Mg2NiGa8 in P4/mmm, No. 123, neutral vacant Mg site, 33-atom cell, from the pure elements / hybrid DFT (HSE06) (remark: doubtful: it includes the strain energy of another functional's geometry) / formation energy: 0.21 eV
ordered GaP0.25As0.5Sb0.25 in P-4m2, No. 115, neutral vacant Ga site (next to 2 As and 2 Sb), 32-atom cell, from the pure elements / SevenNet-0 (machine-learned potential) / formation energy: 1.28 eV